First-principles data

At the r2SCAN+rVV10 level, a surface Hf atom (bonded to 4 O, and to O of the adsorbate; 0.8 Å below the adsorbate-free surface's top heavy atom) beside intact adsorbed MoO2Cl2 on bare (001) surface of monoclinic HfO2 (coverage = 0.95/nm2) (remark: the surface is metastable, as it has a lower form; partly dissociated, with a bond stretched by over 18%; at best metastable, as a reacted form is lower; a bond of the surface opens) shows a minimum Hf–O bond length of 1.91 Å, a longest Hf–O bond length of 2.20 Å and a Hf(surface)-O(adsorbate) bond distance of 2.03 Å.